compound	case	method	remark	nuclear quadrupole coupling constant C_Q of ¹⁷O [MHz]
amorphous InGaO_x (In/Ga = 1/2)	O atom (bonded to 2 In and 2 Ga; 3.92 Å from the defect) at interstitial H (charge -1; as a hydroxyl; nearest metals Ga at 2.4 Å, In at 2.5 Å, In at 2.8 Å, Ga at 2.9 Å and Ga at 3.0 Å)	HSE06 on r2SCAN geometries	such values missed their lab check; a learned potential made the glass; it may ionize in a larger cell; metals trap two of the electrons, and in HSE06 such forms are almost never as stable as charge +1	-3.02
low-density amorphous InGaZnO4 (4.75 g/cm³)	O atom (bonded to 2 In and 1 Ga; 2.65 Å from the defect) at an O vacancy (charge +2; the missing O was bonded to 1 In, 1 Ga and 1 Zn; nearest metals In at 2.3 Å, Zn at 2.4 Å, Ga at 2.7 Å, Zn at 2.9 Å and Zn at 3.5 Å)	LAK on r2SCAN geometries	such values missed their lab check; a learned potential made the glass; includes a lasting rearrangement of the glass; the sign means little, as η is near 1	-3.41
amorphous In-Ga-Zn-O (In:Ga:Zn = 1:3:2)	O atom (bonded to 1 In, 1 Ga and 1 Zn at 1.85 to 2.10 Å), defect-free, melt-quenched sample 1	r2SCAN with semicore states	such values missed their lab check; a learned potential made the glass	5.12
amorphous In-Ga-Zn-O (In:Ga:Zn = 3:1:2)	O atom (bonded to 2 In and 2 Zn at 2.00 to 2.16 Å), defect-free, melt-quenched sample 1	HSE06 on r2SCAN geometries	such values missed their lab check; a learned potential made the glass	-1.20